We ran GGA-PBE on the (100) facet of orthorhombic TaNi3 (10.6 Å thin film) and found that its work function is 4.81 eV. We ran r²SCAN on a thin (001)-oriented layer of tantalum niobium germanide (Ta2NbGe6) (~14 Å thick ({0001} of the parent hexagonal lattice), outermost Ta replaced by W) and found that its work function is 4.69 eV. We ran WC on the (010) facet of hafnium titanium carbide (Hf2TiC3) (Immm, orthorhombic) (6.8 Å thin film) and found that its work function is 3.98 eV. We ran GGA-PBE on the (100) facet of MoGeSi (Pmn21, orthorhombic) (8.4 Å thin film) and found that its work function is 4.67 eV. When I substituting for Te in a sheet of InTe (25% I) is calculated with r²SCAN (remark: doubtful), the work function is 4.15 eV. When the (001) facet of cobalt nickel silicide (CoNi2Si6) (Immm, orthorhombic) (5.7 Å thin film) is calculated with GGA-PBE, the work function is 5.01 eV. We ran GGA-PBEsol on the (110) facet of rock-salt TiC (Fm-3m, cubic) (6.1 Å thin film) and found that its work function is 3.66 eV. Measurements on it find a work function of 3.7 eV ((110) face). We ran GGA-PBE on the (001) facet of Fe (Fm-3m, cubic) (5.1 Å thin film) (remark: doubtful) and found that its work function is 4.96 eV. In the lab, Fe (Im-3m) shows a work function of 4.4 eV ((001) face, approximate value). We ran r²SCAN on the (110) facet of intermetallic TiAg (P4/nmm, tetragonal) (4.0 Å thin film) and found that its work function is 3.89 eV. When the (100) facet of PdNiGeSi (Pmn21, orthorhombic) (3.4 Å thin film) is calculated with r²SCAN, the work function is 4.75 eV. When the (110) facet of Zr2CN (P4/mmm, tetragonal) (9.2 Å thin film) is calculated with LDA, the work function is 3.53 eV. We ran GGA-PBEsol on the (11-20) facet of hafnium selenide (HfSe) (P-6m2, hexagonal) (7.0 Å thin film) and found that its work function is 3.56 eV.